Computed values

amorphous TiO₂ at 4.1 OH·nm⁻² bearing the O-MoO₂(acac)* species left when MoO₂(acac)2 reacts with O-H* and gives off Hacac, reaction MoO2(acac)* + H2 → (MoO2(acac)·H2)* (with its H-H bond parted), 1.46 nm² cell, gas at 10 Pa by transition-state theory on rev-vdW-DF2//r²SCAN+rVV10 (remark: not checked against measurements; a structure isn't fully relaxed; one patch of a glass that a learned potential made; the precursor's own reaction is doubtful; with estimated vibrations) → log10 of the net rate per site in s⁻¹, ignoring competing reactions (150 °C) -18.7, log10 of the net rate per site in s⁻¹, ignoring competing reactions (250 °C) -14.6, log10 of the net rate per site in s⁻¹, ignoring competing reactions (350 °C) -13.1, log10 of the net rate per site in s⁻¹, ignoring competing reactions (450 °C) -12.7
β-Si3N4(0001) with 6.0 OH and 6.0 NH per nm², carrying the product of Mo(cht)(CO)3 → Mo(cht)(CO)2* + CO, reaction Mo(cht)(CO)2* + H2 → Mo(cht)(CO)(H2)* + CO, 1.50 nm² cell, gas at 10 Pa by transition-state theory on r²SCAN+rVV10 (remark: not checked against measurements; a lower path may exist; the precursor's own reaction is doubtful; the slab has a lower form) → log10 of the net rate per site in s⁻¹, ignoring competing reactions (150 °C) -15.9, log10 of the net rate per site in s⁻¹, ignoring competing reactions (250 °C) -12.3, log10 of the net rate per site in s⁻¹, ignoring competing reactions (350 °C) -9.9, log10 of the net rate per site in s⁻¹, ignoring competing reactions (450 °C) -8.1